Simulation summary

1. Mo$_{2}$N(001) slab (β phase, Mo/N termination) with MoP(PF$_{3}$)$_{2}$ adsorbed: rev-vdW-DF2 shortest bond from adsorbate Mo to surface N 2.08 Å, shortest bond from adsorbate Mo to surface Mo 2.56 Å, shortest bond from adsorbate F to surface Mo 2.24 Å, shortest bond from adsorbate P to surface Mo 2.50 Å, longest Mo-P bond length within the adsorbate 2.53 Å, longest F-P bond length within the adsorbate 1.77 Å